| Formula | Space group | System | Functional | Remark | Result |
|---|---|---|---|---|---|
| NbRhAu(100) slab | I4mm, #107 | 8.4 Å thick film | DFT (LDA) | doubtful: it includes the strain energy of another functional's geometry | E_surf 2.83 J/m² |
| Nb4FeP | P4/mcc, #124 | neutral Nb-on-Fe antisite (NbFe), 24-site supercell | DFT-r2SCAN | - | average outward displacement of the defect's nearest neighbors 0.106 Å; largest displacement of a host atom 0.128 Å |
| Hf2CrN3(001) slab | I4/mmm, #139 | 13.1 Å thick film | DFT-HSE06 | - | mean density of states in a window of roughly ±0.2 eV centred on EF 0.176 states/eV per atom; spin polarisation in the vicinity of the Fermi level 0.42 %; maximum local spin moment 3.075 μB |
| GaAs(100) slab | P4_2/mnm, #136 | 13.8 Å thick film | DFT-HSE06 | - | mean nearest-neighbor separation 2.430 Å; slab thickness between the outermost nuclei 11.81 Å; minimum interatomic distance 2.377 Å |
| SrMg2Ag9 | C2/m, #12 | Ag-site In (InAg) (site 1 of 3), site fraction 1/27 | r²SCAN+D3(BJ) | doubtful | substitutional energy -0.22 eV |
| Pt3Al | P4/mbm, #127 | Al-site Zr (ZrAl), site fraction 1/8 | vdW-DF-cx | doubtful: it includes the strain energy of another functional's geometry | substitutional energy -1.24 eV |
| SrCu(11-20) slab | R-3m, #166 | 6.4 Å thick film | DFT-PBEsol | - | WF 2.93 eV |
| AlBN2(11-20) slab | R3m, #160 | 7.1 Å thick film | vdW-DF-cx | - | ionization potential 4.89 eV |
| pyrite-type PbO2 | Pa-3 | Ga substituting for Pb, 1 in 8 | DFT (LDA) | - | total magnetization of the cell 1.031 μB; maximum local spin moment 0.135 μB |
| Ta2NbCo9 | R-3m, #166 | - | DFT-HSE06 | doubtful: it includes the strain energy of another functional's geometry | formation enthalpy 0.27 eV/atom |
| Ba3OS2 | P-3m1, #164 | neutral Ba vacancy (VBa) (next to 6 S), 24-atom supercell, elemental reference states | MACE-MPA-0 (machine-learned potential) | - | ΔEf 5.47 eV |
| Sc3Cu2Al7 | C2/m, #12 | - | OFR2 | - | mean density of states in a window of roughly ±0.4 eV centred on EF 0.407 states/eV per atom |
| Pd9GaSn2 | P4/mmm, #123 | Pd-site Zn (ZnPd) (site 4 of 4), dopant: Zn, 11.1% | DFT-HSE06 | - | mean density of states in a window of roughly ±0.4 eV centred on EF 0.221 states/eV per atom |
| Al2GaS3 | C2/m, #12 | - | TASK | - | hole effective mass (harmonic mean over directions) 1.570 m_e |
| WCl3Br | Immm | neutral Br interstitial, 30-atom cell, from the pure elements | HSE06+D3(BJ) | doubtful: it includes the strain energy of another functional's geometry | ΔEf 1.13 eV |
| Hf2ZrNbN3(11-20) slab | R3m, #160 | 7.9 Å thick film | DFT (LDA) | - | mean density of states in a window of roughly ±0.2 eV centred on EF 0.565 states/eV per atom |
| Ba4N2FBr | R-3m | As substituting for N, 1 in 8 | vdW-DF2 | doubtful: it includes the strain energy of another functional's geometry | substitutional energy -0.07 eV |
| CaPdBN(100) slab | P4/nmm, #129 | 9.3 Å thick film | r²SCAN+SOC | - | electron affinity (EA) 2.98 eV |
| CaNiPN(100) slab | P4/nmm, #129 | 5.4 Å thick film | DFT-HSE06 | - | mean density of states in a window of roughly ±0.2 eV centred on EF 0.253 states/eV per atom |
| Tl2RuCl2Br4(110) slab | C2/m, #12 | 11.3 Å thick film | HISS | - | theoretical band-gap energy 1.98 eV |
| La4Ga2Al | R-3m | - | DFT-HSE06 | - | theoretical band-gap energy 0.00 eV |
| AuIn4Sb | R-3m | - | PET-MAD-S 1.6 (machine-learned potential) | without LO-TO splitting | highest optical phonon frequency at Γ 131 cm-1 |
| Ca2GaAl2(010) slab | C2/m, #12 | 8.9 Å thick film | PET-OMat-S (machine-learned potential) | - | E_surf 0.77 J/m² |
| InGa2PAs2 | P3m1 | neutral As vacancy (next to 4 In), 36-atom cell, from the pure elements | DFT-HSE06 | doubtful: it includes the strain energy of another functional's geometry | ΔEf 2.26 eV |